Computed values

cubic yttrium sesquioxide, N_O–V_Y pair, charge +1, spin 1/2, on the Y site with 6 O at a mean 2.28 Å, about C1 symmetry, nucleus: Y with 6 O at 2.21 to 2.43 Å and 1 N at 2.87 Å, 2.87 Å from the atom with the most spin; DD-PBE0 on HSE06 geometries (remark: the isotropic part lacks core polarization); isotropic part of the ⁸⁹Y hyperfine tensor: 4.03 MHz; axial component b of the ⁸⁹Y hyperfine tensor (where A∥ = a + 2b): -0.43 MHz